{"compound": "β-Si3N4", "system": "aluminum–boron complex (Al_Si–B_Si), ground-state structure at each charge state q", "method": "DFT-HSE06", "remark": "the pair may not be bound; the supercell may bias an open shell's anisotropy; not checked against measurements", "(-1/-2) charge transition level above the VBM at -1.5% hydrostatic volume change [eV]": 1.747, "(-1/-2) charge transition level above the VBM at +1.5% hydrostatic volume change [eV]": 1.737, "CTL (-1/-2) referenced to the valence band edge, -2% in-plane biaxial strain on (001) [eV]": 1.654, "CTL (-1/-2) referenced to the valence band edge, +2% in-plane biaxial strain on (001) [eV]": 1.846, "CTL (-1/-2) from the valence band edge at -1% strain, [100] uniaxial loading, most favourable orientation [eV]": 1.733, "CTL (-1/-2) from the valence band edge at +1% strain, [100] uniaxial loading, most favourable orientation [eV]": 1.752}
{"compound": "GaAs (gallium arsenide)", "system": "copper–nitrogen complex (Cu_Ga–N_As), ground-state structure at each charge state q", "method": "DFT-HSE06", "remark": "the spin is unsure", "(0/-1) charge transition level above the VBM at -1.5% hydrostatic volume change [eV]": 0.122, "(0/-1) charge transition level above the VBM at +1.5% hydrostatic volume change [eV]": 0.125, "E_v-referenced 0/-1 charge-state transition energy at -2% biaxial strain in the (001) plane, most favourable orientation [eV]": 0.001, "CTL (0/-1) from the valence band edge at -1% strain, [110] uniaxial loading, most favourable orientation [eV]": 0.042, "CTL (0/-1) from the valence band edge at +1% strain, [110] uniaxial loading, most favourable orientation [eV]": 0.098}